At the LDA level, Si(Ti) in 1T-titanium diselenide in #164 (1 in 9) (remark: doubtful: it includes the strain energy of another functional's geometry) shows a substitution energy of 2.94 eV.